| Crystal | Case | Functional | Remark | Average bond vector change in regions remote from the dopants [angstrom] |
|---|---|---|---|---|
| freestanding (0001)-oriented film of wurtzite ZnO (P63mc, 7 cation layers thick) | 2×2 cell, with 2 × (OH⁻ added on the positive face and H⁺ added on the negative face), doped with 2 N for O and 1 O vacancy per 36 Å² cell, dopants in the middle layers | r2SCAN+rVV10 | not checked against measurements | 0.02 |